* amorphous InGaZnO4 (cooled at 270 K/ps), O atom (bonded to 2 In and 1 Ga; 3.14 Å from the defect) at an O vacancy (charge +2; the missing O was bonded to 1 In, 1 Ga and 1 Zn; nearest metals Zn at 2.1 Å, In at 2.5 Å, Ga at 3.0 Å, Ga at 3.1 Å and Ga at 3.5 Å): HSE06 on r2SCAN geometries (remark: such values missed their lab check; a learned potential made the glass) electric quadrupole coupling constant C_Q of the O-17 nucleus 4.84 MHz